{"compound": "R-3m KSmS2(10-14)/Fd-3m Ge(110) heterojunction", "method": "r2SCAN+rVV10 with HSE06 band edges", "remark": "4f levels left out", "barrier height for holes going from KSmS2 to Ge [eV]": -2.09, "barrier height for electrons going from Ge to KSmS2 [eV]": 0.329}
{"compound": "Fm-3m CrN(100)/F-43m SiC(110) heterojunction", "method": "r2SCAN+rVV10 with HSE06 band edges", "barrier height for holes going from CrN to SiC [eV]": -0.118, "barrier height for electrons going from SiC to CrN [eV]": -0.723}
{"compound": "F-43m BeS(110) on R-3c Al2O3(0001), fit 3", "method": "r2SCAN+rVV10 with HSE06 band edges", "barrier height for holes going from BeS to Al2O3 [eV]": 2.04, "barrier height for electrons going from Al2O3 to BeS [eV]": -2.08}
{"compound": "F-43m InSb(110) on C2/m Sc2Si2O7(010)", "method": "r2SCAN+rVV10 with HSE06 band edges", "barrier height for holes going from InSb to Sc2Si2O7 [eV]": 3.84, "barrier height for electrons going from Sc2Si2O7 to InSb [eV]": -2.46}
{"compound": "I4_1/a SrWO4(001)/P-4m2 Si3Ge(110) [diamond structure (100)] heterojunction", "method": "r2SCAN+rVV10 with HSE06 band edges", "barrier height for holes going from SrWO4 to Si3Ge [eV]": -4.78, "barrier height for electrons going from Si3Ge to SrWO4 [eV]": 0.342}
{"compound": "Pbca HfO2(011)/R-3 CaPtF6(01-12) heterojunction", "method": "r2SCAN+rVV10 with HSE06 band edges", "barrier height for holes going from HfO2 to CaPtF6 [eV]": 0.825, "barrier height for electrons going from CaPtF6 to HfO2 [eV]": 2.19}
{"compound": "P-1 Nb2Se9(010)/F-43m AlAs(110) heterojunction", "method": "r2SCAN+rVV10 with HSE06 band edges", "barrier height for holes going from Nb2Se9 to AlAs [eV]": 0.0755, "barrier height for electrons going from AlAs to Nb2Se9 [eV]": -0.416}
{"compound": "C2/m As2Te3(100)/R-3m RbErS2(0001) heterojunction", "method": "r2SCAN+rVV10 with HSE06 band edges", "remark": "4f levels left out", "barrier height for holes going from As2Te3 to RbErS2 [eV]": -0.455, "barrier height for electrons going from RbErS2 to As2Te3 [eV]": -2.95}
{"compound": "Pmc21 ScAlN2(010) [wurtzite (10-10)] on Amm2 KNbO3(010), fit 2", "method": "r2SCAN+rVV10 with HSE06 band edges", "barrier height for holes going from ScAlN2 to KNbO3 [eV]": 1.81, "barrier height for electrons going from KNbO3 to ScAlN2 [eV]": 2.72}
{"compound": "R3m BaTiO3(11-20)/R-3c IrF3(10-14) heterojunction", "method": "r2SCAN+rVV10 with HSE06 band edges", "barrier height for holes going from BaTiO3 to IrF3 [eV]": -1.39, "barrier height for electrons going from IrF3 to BaTiO3 [eV]": -0.952}
{"compound": "P-4m2 InGaP2(112) [zincblende (110)]/P-43m Cu3NbS4(110) heterojunction", "method": "r2SCAN+rVV10 with HSE06 band edges", "barrier height for holes going from InGaP2 to Cu3NbS4 [eV]": 0.479, "barrier height for electrons going from Cu3NbS4 to InGaP2 [eV]": -0.319}
{"compound": "P21/c LaTaO4(100) on P42/mnm NiF2(100), fit 2", "method": "r2SCAN+rVV10 with HSE06 band edges", "barrier height for holes going from LaTaO4 to NiF2 [eV]": 0.962, "barrier height for electrons going from NiF2 to LaTaO4 [eV]": -0.0280}
{"compound": "R-3 La4Ti3O12(10-14)/I4_1/a BaMoO4(001) heterojunction", "method": "r2SCAN+rVV10 with HSE06 band edges", "barrier height for holes going from La4Ti3O12 to BaMoO4 [eV]": 1.67, "barrier height for electrons going from BaMoO4 to La4Ti3O12 [eV]": 0.639}
{"compound": "Pa-3 PtP2(110)/P6_3/mmc MoSe2(0001) heterojunction, lattice match 2", "method": "r2SCAN+rVV10 with HSE06 band edges", "barrier height for holes going from PtP2 to MoSe2 [eV]": 0.0155, "barrier height for electrons going from MoSe2 to PtP2 [eV]": 0.372}
{"compound": "P3_221 CaIr2P2(0001)/Fd-3m Si(111) heterojunction", "method": "r2SCAN+rVV10 with HSE06 band edges", "barrier height for holes going from CaIr2P2 to Si [eV]": 0.425, "barrier height for electrons going from Si to CaIr2P2 [eV]": -0.0193}
{"compound": "Pnma CaSnO3(001) on R3m BaTiO3(11-20)", "method": "r2SCAN+rVV10 with HSE06 band edges", "barrier height for holes going from CaSnO3 to BaTiO3 [eV]": -0.132, "barrier height for electrons going from BaTiO3 to CaSnO3 [eV]": 0.409}
{"compound": "Fm-3m MgO(100)/P-6m2 InSe(0001) heterojunction", "method": "r2SCAN+rVV10 with HSE06 band edges", "barrier height for holes going from MgO to InSe [eV]": -0.539, "barrier height for electrons going from InSe to MgO [eV]": 5.05}
{"compound": "I-42d AgAlS2(110)/F-43m ZnS(110) heterojunction", "method": "r2SCAN+rVV10 with HSE06 band edges", "barrier height for holes going from AgAlS2 to ZnS [eV]": 0.250, "barrier height for electrons going from ZnS to AgAlS2 [eV]": 0.0381}
{"compound": "R-3c NdAlO3(10-14)/P3_221 SiO2(10-10) heterojunction", "method": "r2SCAN+rVV10 with HSE06 band edges", "remark": "4f levels left out", "barrier height for holes going from NdAlO3 to SiO2 [eV]": 1.47, "barrier height for electrons going from SiO2 to NdAlO3 [eV]": -0.719}
{"compound": "I4/mmm Bi2O2Te(103)/P-4m2 AlInAs2(100) [zincblende (110)] heterojunction", "method": "r2SCAN+rVV10 with HSE06 band edges", "barrier height for holes going from Bi2O2Te to AlInAs2 [eV]": 0.323, "barrier height for electrons going from AlInAs2 to Bi2O2Te [eV]": -0.874}
{"compound": "P-3m1 CaI2(0001)/Pnma YF3(101) heterojunction", "method": "r2SCAN+rVV10 with HSE06 band edges", "barrier height for holes going from CaI2 to YF3 [eV]": 3.98, "barrier height for electrons going from YF3 to CaI2 [eV]": -2.05}
{"compound": "P-3m1 La2O2Se(0001)/Fm-3m MgO(100) heterojunction", "method": "r2SCAN+rVV10 with HSE06 band edges", "barrier height for holes going from La2O2Se to MgO [eV]": 1.44, "barrier height for electrons going from MgO to La2O2Se [eV]": -1.99}
{"compound": "Ibam SiSe2(110) on I41/amd TaBO4(110)", "method": "r2SCAN+rVV10 with HSE06 band edges", "barrier height for holes going from SiSe2 to TaBO4 [eV]": 3.21, "barrier height for electrons going from TaBO4 to SiSe2 [eV]": 0.575}
{"compound": "Fm-3m Li3Sb(100)/Pm-3m BaSnO3(100) heterojunction", "method": "r2SCAN+rVV10 with HSE06 band edges", "barrier height for holes going from Li3Sb to BaSnO3 [eV]": 3.47, "barrier height for electrons going from BaSnO3 to Li3Sb [eV]": 1.91}
{"compound": "R-3m Bi2Te3(0001)/Imma MgB7(001) heterojunction", "method": "r2SCAN+rVV10 with HSE06 band edges", "barrier height for holes going from Bi2Te3 to MgB7 [eV]": 0.512, "barrier height for electrons going from MgB7 to Bi2Te3 [eV]": -1.38}
{"compound": "P4mm BaTiO3(100)/Pmna PdP2O6(210) heterojunction", "method": "r2SCAN+rVV10 with HSE06 band edges", "barrier height for holes going from BaTiO3 to PdP2O6 [eV]": 1.57, "barrier height for electrons going from PdP2O6 to BaTiO3 [eV]": 0.903}
{"compound": "Pm-3m CsBr(100)/Pnma Sb2Se3(100) heterojunction", "method": "r2SCAN+rVV10 with HSE06 band edges", "barrier height for holes going from CsBr to Sb2Se3 [eV]": 0.844, "barrier height for electrons going from Sb2Se3 to CsBr [eV]": 5.07}
{"compound": "Pnma LaScO3(111)/Pnma BaCu2S2(001) heterojunction", "method": "r2SCAN+rVV10 with HSE06 band edges", "barrier height for holes going from LaScO3 to BaCu2S2 [eV]": -2.12, "barrier height for electrons going from BaCu2S2 to LaScO3 [eV]": 1.68}
{"compound": "Pnma Mg2SiO4(101) on F-43m ZnSe(100)", "method": "r2SCAN+rVV10 with HSE06 band edges", "barrier height for holes going from Mg2SiO4 to ZnSe [eV]": -2.03, "barrier height for electrons going from ZnSe to Mg2SiO4 [eV]": 2.41}
{"compound": "C2/c SrGa4O7(100)/Fm-3m CaSe(100) heterojunction", "method": "r2SCAN+rVV10 with HSE06 band edges", "barrier height for holes going from SrGa4O7 to CaSe [eV]": -1.92, "barrier height for electrons going from CaSe to SrGa4O7 [eV]": -0.396}
{"compound": "P63mc GaN(10-10) on Pna21 BeSiN2(010)", "method": "r2SCAN+rVV10 with HSE06 band edges", "barrier height for holes going from GaN to BeSiN2 [eV]": 0.711, "barrier height for electrons going from BeSiN2 to GaN [eV]": -2.59}
{"compound": "P4_2/mnm MnF2(110)/F-43m CdTe(100) heterojunction, lattice match 2", "method": "r2SCAN+rVV10 with HSE06 band edges", "barrier height for holes going from MnF2 to CdTe [eV]": -2.12, "barrier height for electrons going from CdTe to MnF2 [eV]": 1.41}